Calculated properties

Si: silicon with 3 Si removed, in charge state −2, structure 5c94c4 by r²SCAN → energy relative to the starting structure -1.44 eV